Calculated properties

compound & symmetry & functional & remark & site magnetic moment (max.) [μB] & net magnetization [T] & magnitude of the spin polarization at the Fermi level [%] \\
\hline
AcCaSi2 & #59 & r2SCAN & the magnetic order is undecided & 0.15 & 0.06 & 13 \\